First-principles data

NbC(110) surface (space group F-43m), 10.2-Å-thick slab; SCAN (remark: doubtful: it includes the strain energy of another functional's geometry); surface formation energy 2.2 J/m² [experiment: NbC (Fm-3m): mean surface energy 2.35 J/m²]